Simulation summary

r2SCAN+U and HSE06 gives W2AlNiO8 (space group P1, no. 1) a maximum thickness-shear-mode (TSM) coupling coefficient k² of 6.0 %, a maximum effective transverse piezoelectric coefficient e31,f of 1.17 C/m2 and an energy-harvesting figure of merit FOM_max of 9.9 GPa.

r²SCAN predicts that ScAlTeO6 (space group P-31c) has a one-dimensional rms displacement of Sc atoms at 0 K of 0.041 Å, a one-dimensional rms displacement of Al atoms at 0 K of 0.043 Å, a one-dimensional rms displacement of Te atoms at 0 K of 0.027 Å and a one-dimensional rms displacement of O atoms at 0 K of 0.051 Å.

In the lab, CsBr (Pm-3m) shows a static permittivity of 6.67. r2SCAN and r2SCAN+rVV10 predicts that B1 cesium bromide has a static εr of 4.8.

r²SCAN gives SnGa4O7 (space group Pmn21, no. 31) a static εr of 8.5.